Computed values

With r²SCAN + T-matrix and Boltzmann transport, we obtain for Nb on C's site in 4H-SiC [P63mc] (4H polytype, quasi-cubic (k) C site, charge +2, 1 unpaired electron, Nb relaxed off the site, no free-carrier scattering, 1e20 defects/cm³, 300 K, relaxation-time approximation) (remark: this method missed its lab check on dopants that give free carriers; the defect's scattering is probably a little low; leaves out scattering by the defect's spin or reorientation) a phonon frequency at 50% cumulative lattice thermal conductivity of 2.1 THz and a cutoff phonon mean free path for 50% accumulation of κ$_{lat}$ of 2300 nm.
With r²SCAN + T-matrix and Boltzmann transport, we obtain for a C atom occupying a N lattice site (CN) in AlN (BTE-RTA, T = 300 K, q = -1, n$_{def}$ = 1e20 cm⁻³, carrier-phonon scattering not included) (remark: this method missed its lab check on dopants that give free carriers; the defect's scattering is probably a little low; the change in the bonds probably reaches beyond the atoms calculated) a phonon frequency at 50% cumulative lattice thermal conductivity of 4.8 THz and a cutoff phonon mean free path for 50% accumulation of κ$_{lat}$ of 320 nm.